Simulation summary

crystal, symmetry, functional, bulk modulus [GPa], experiment
Sr2Pt2Sn, C2/c, SevenNet-l3i5 (machine-learned potential), 59, -
Cs2CuAgO2, Fmmm, MACE-MPA-0 (machine-learned potential), 23, -
HfAuAl, P-6m2, PBEsol, 148, -
Sc3BiTe2, I4/mmm, PET-OMAD-S (machine-learned potential), 71, -
Y6Bi5Te, C2/m, PBEsol, 61, -
Pt2Pd3Cu, P4/mmm, PET-MAD-S 1.6 (machine-learned potential), 186, -
Ti3GaC, C2/m, PET-MAD-S 1.6 (machine-learned potential), 129, -
In2Ga4P5As, P3m1, PBEsol, 75, -
Pd2Au3Sn2, C2/m, PET-OMat-S (machine-learned potential), 99, -
ordered Hf0.5Zr0.5Ir2, F-43m, MACE-MPA-0 (machine-learned potential), 246, -
NbMoSn4, I4/mcm, HSE06, 121, -
Sr2MgBi2, Cmc21, r2SCAN, 30, -
AuGaS2, Ibam, HSE06+D3, 25, -
ordered MgAs1.75P0.25, P1, MACE-MPA-0 (machine-learned potential), 53, -
WMo2Ru3, P-6m2, PBEsol, 311, -
SrRuPb2O6, P2_1/c, SevenNet-l3i5 (machine-learned potential), 74, -
Mn8Co3NiAl4, P-43m, PET-OMat-S (machine-learned potential), 128, -
Ba2SH2, P-3m1, PET-MAD-S 1.6 (machine-learned potential), 36, -
ordered Zr0.5Ti0.5MoC2, C2/m, PBEsol, 298, -
wurtzite GaN, P6_3mc, PET-MAD-S 1.6 (machine-learned potential), 189, "bulk modulus = 194 GPa (hexagonal, Voigt average of measured single-crystal stiffnesses)"
SrCa2Al, P4mm, PBEsol, 23, -
Mg3Sc3CuGe2, P-62m, PET-OMAD-S (machine-learned potential), 73, -
ordered Sc0.5In0.375Al0.125N, R3m, MACE-MPA-0 (machine-learned potential), 190, -
Cr5WOs2S8, P1, r2SCAN, 147, -
Ti2Ni5Pd, I4/mmm, EAM (force field), 125, -
Hf5ZrAlAs2, Amm2, PBEsol, 135, -
MnNb5Ge2, P-4m2, PET-OMat-S (machine-learned potential), 164, -
ordered Hf0.5Zr0.5Ta2MoC3, Pm, PET-MAD-S 1.6 (machine-learned potential), 250, -
ZrNi3Zn2, P-3m1, MACE-MPA-0 (machine-learned potential), 135, -
MgVN2, R-3m, PBEsol, 228, -
Ta5WAu2, P-4m2, EAM (force field), 200, -
CdS, P4_2/mnm, GAM, 45, CdS (P63mc): bulk modulus = 64.3 GPa